Task: estimate the DFT (PBEsol) result for Hf2SnGeO8 in Immm.
Answer: lowest q = 0 optical phonon frequency ν$_{opt}$ (minus sign if imaginary) 46.68 cm^-1

Task: estimate the MACE-MPA-0 (machine-learned potential) result for GaAuTe$_2$ in P4/nmm, tetragonal ((001) biaxial strain, ε = +1.5%).
Answer: V/N 25.7 A^3/atom

Task: estimate the DFT (PBEsol) result for YCaBaPO$_6$ in F$\bar{4}$3m, cubic (remark: doubtful: it includes the strain energy of another functional's geometry).
Answer: heat of formation -2.85 eV per atom

Task: estimate the optB88-vdW result for AlGaP2 in P-3m1.
Answer: N(E) within ~0.2 eV of E$_F$ 0.313 states/eV per atom

Task: estimate the MACE-MPA-0 (machine-learned potential) result for AgLi$_5$O$_2$S in P4/mmm, tetragonal (remark: without LO-TO splitting).
Answer: maximum zone-center phonon frequency (no LO-TO splitting) 532 cm^-1

Q: What does r2SCAN+rVV10 give for InGa3Se3S in P3m1 (remark: without LO-TO splitting)?
A: The maximum zone-center phonon frequency (no LO-TO splitting) is 322 cm^-1.

Task: estimate the DFT (PBE) result for W$_5$Ti$_2$ in Fmmm, orthorhombic (uniaxial [001] strain of +0.75%).
Answer: N(E) within ~0.2 eV of E$_F$ 0.885 states/eV per atom

Task: estimate the rev-vdW-DF2 result for Sn$_2$SiS$_4$ in P2$_1$/c, monoclinic (remark: doubtful).
Answer: directional harmonic mean hole mass ⟨1/m$_h$*⟩⁻¹ 1.257 m_e